Calculated properties

When Mn3RhPt12 (P4/mmm) is calculated with r²SCAN, the Fermi-level density of states is 0.84 per eV per atom.
We ran r²SCAN+rVV10 on C13H20O2 (Cc) and found that its ratio of bulk to shear moduli (K/G) is 1.79, its longitudinal acoustic velocity is 4.01 km s⁻¹, its transverse sound velocity is 2.27 km s⁻¹, its mean acoustic wave velocity is 2.53 km s⁻¹, its T_D is 373 K and its minimum lattice thermal conductivity κ_min is 1.2 W/(m·K).
We ran r²SCAN on LaPd2Al8 (C2/m) and found that its stiffness coefficient c46 is -20.7 GPa.
We ran r²SCAN on Ca2InN2 (C2/m) (remark: metallic, and in good metals electrons carry most of the heat) and found that its ratio of bulk to shear moduli (K/G) is 1.56, its longitudinal acoustic velocity is 5.65 km s⁻¹, its transverse sound velocity is 3.32 km s⁻¹, its mean acoustic wave velocity is 3.68 km s⁻¹, its T_D is 423 K and its minimum lattice thermal conductivity κ_min is 1.0 W/(m·K).